First-principles data

compound & symmetry & case & functional & remark & static dielectric constant κ & lab value \\
\hline
magnesium orthosilicate & Cmc2$_{1}$ & at 10 GPa & PBEsol & - & 13 & Mg2SiO4 (forsterite, Pnma) at ambient pressure: static permittivity 6.3 (commercial microwave dielectric ceramic) \\
Al$_{4}$PAs$_{2}$Sb & Pmm2 & - & PBEsol & doubtful & 12 & - \\
KYSeS & C2/m & - & r²SCAN & - & 11 & - \\
Li$_{2}$Zn$_{2}$AsP & Cm & +2.4% uniaxial strain along [100], other dimensions held & PBEsol & doubtful & 23 & - \\
Fr$_{2}$LiScBr$_{2}$Cl$_{4}$ & I4/mmm & - & PBEsol & - & 26 & - \\
BeMgZn$_{2}$S$_{4}$ & P$\bar{4}$2m & -1.5% biaxial strain in the (100) plane, other dimensions held & r²SCAN & - & 8 & - \\
LiTlS & P3m1 & - & r²SCAN & - & 13 & - \\
In2Al5As4P3 & R3m & -1% biaxial strain in the (0001) plane & PBEsol & doubtful & 12 & - \\
Ba$_{4}$PbTeSe$_{4}$ & I4/m & on the lattice of Sr4PbTeSe4 & r²SCAN & - & 18 & - \\
cadmium cyanamide & R$\bar{3}$m & +1.5% uniaxial strain along [11-20], other dimensions held & PBEsol & - & 13 & - \\
zinc cyanamide & I$\bar{4}$m2 & - & PBEsol & - & 7 & - \\
ScInAlN$_{3}$ & P3m1 & - & PBEsol & - & 33 & - \\